DFT results

Within HSE (25% exact exchange, 33% in cubic BN) defect energies in mass action, 10^18.75 cm⁻³ Be-doped BAs from growth at 900 °C and anion share 1 (remark: in holes, at the solubility limit) is found to have a common logarithm of the doping limit per cubic centimetre of 18.97.
10^19 cm⁻³ Li-doped ZnTe from growth at 550 °C and anion share 1 was studied in VASP (PBEsol) (remark: in holes, at the solubility limit), where its common logarithm of the doping limit per cubic centimetre equals 19.94.
Within our DFT code (r2SCAN), WSe2, doped with 10^19.3 cm⁻³ Ta, grown at 1100 °C with anion share 0.75 (remark: in holes, at the solubility limit) is found to have a common logarithm of the doping limit per cubic centimetre of 21.01.
Within VASP (PBEsol), ZnTe with 10% CdTe, doped with 10^18 cm⁻³ P, grown at 650 °C with anion share 0 and 10^−1 bar of hydrogen, annealed at 400 °C (remark: in holes, at the solubility limit) is found to have a common logarithm of the doping limit per cubic centimetre of 19.90.
10^19 cm⁻³ Mg-doped AlAs from growth at 400 °C and anion share 0.3 was studied in VASP (PBEsol with hybrid band edges) (remark: in holes, at the solubility limit), where its common logarithm of the doping limit per cubic centimetre equals 14.91.
Within HSE (25% exact exchange, 33% in cubic BN) defect energies in mass action, diamond (C), doped with 10^20.1 cm⁻³ B, grown at 1700 °C (remark: in holes, at the solubility limit) is found to have a common logarithm of the doping limit per cubic centimetre of 18.43.
the 4H polytype of SiC containing 10^18.3 Al dopant atoms/cm³ after 1400 °C growth in a 10^−1 bar hydrogen ambient with anion share 0.5 followed by annealing at 1200 °C was studied in VASP (PBEsol with hybrid band edges) (remark: hydrogen from H2 or its compound with the anion, whichever gives it the lower chemical potential; in holes, at the solubility limit), where its common logarithm of the doping limit per cubic centimetre equals 16.47.
10^17.55 cm⁻³ P-doped GaSe from growth at 800 °C and anion share 1 was studied in VASP (PBEsol) (remark: in holes, at the solubility limit), where its common logarithm of the doping limit per cubic centimetre equals 17.73.
3C-SiC:Al ([Al] = 10^17 cm⁻³, growth temperature 1600 °C, anion share 1) was studied in HSE06 defect energies in mass action (remark: in holes, at the solubility limit), where its common logarithm of the doping limit per cubic centimetre equals 19.37.
Within VASP (PBEsol), MoTe₂ with a MoSe₂ content of 15% and niobium doping of 10^19.4 cm⁻³, for a growth temperature of 675 °C and an anion share of 0.1 (remark: in holes, at the solubility limit) is found to have a common logarithm of the doping limit per cubic centimetre of 21.02.
10^19.3 cm⁻³ Tl-doped SnSe from growth at 300 °C and anion share 1 was studied in VASP (PBEsol) (remark: in holes, at the solubility limit), where its common logarithm of the doping limit per cubic centimetre equals 20.65.
boron-doped silicon with a dopant concentration of 10^19.4 cm⁻³, grown at 1200 °C under a hydrogen partial pressure of 10^−3.5 bar was studied in VASP (PBEsol with hybrid band edges) (remark: in holes, at the solubility limit), where its common logarithm of the doping limit per cubic centimetre equals 19.95.